Computed values

NbWMo4 [Cmm2], (100)-oriented surface, 7.9 Å film by PET-MAD-S 1.6 (machine-learned potential) → E_surf 3.4 J/m2
Ca2BiF [P2_1/c], (001)-oriented surface, 10.3 Å film by BEEF-vdW (remark: doubtful: it includes the strain energy of another functional's geometry) → E_surf 0.3 J/m2
Pb3Sn2S4Se [I4mm], (100)-oriented surface, 4.2 Å film by HSE06 hybrid DFT → E_surf 0.1 J/m2
Nb2CrMn [Fm-3m], (110)-oriented surface, 4.3 Å film by PET-OMat-S (machine-learned potential) → E_surf 2.2 J/m2
Ti2V3Si4 [P2_1/c], (100)-oriented surface, 12.1 Å film by HSE06 hybrid DFT (remark: doubtful: it includes the strain energy of another functional's geometry) → E_surf 2.2 J/m2
IrCo4Al5 [P4/mmm], (110) surface, 8.1 Å film by PET-OMat-S (machine-learned potential) → E_surf 2.0 J/m2
NbFe2In [Fm-3m], (110)-oriented surface, 4.3 Å film by DFT (PBEsol) → E_surf 2.0 J/m2
K2NaCdF6 [I4/m], (100)-oriented surface, 12.0 Å film by r2SCAN+SOC (remark: doubtful: it includes the strain energy of another functional's geometry) → E_surf 0.4 J/m2
Fe2Co [I4/mmm], (110)-oriented surface, 9.9 Å film by SevenNet-l3i5 (machine-learned potential) → E_surf 2.5 J/m2
BaCaAs2 [P-6m2], (11-20)-oriented surface, 7.1 Å film by DFT (PBEsol) (remark: doubtful: the cells may differ in a second way, such as a distortion that only some of them made, so their differences needn't come from the stated change) → E_surf 0.8 J/m2
LaRuIrP2 [P4/nmm], (100)-oriented surface, 4.2 Å film by r2SCAN meta-GGA → E_surf 1.5 J/m2
SrZnAsF [P4/nmm], (100)-oriented surface, 6.1 Å film by r2SCAN meta-GGA → E_surf 0.8 J/m2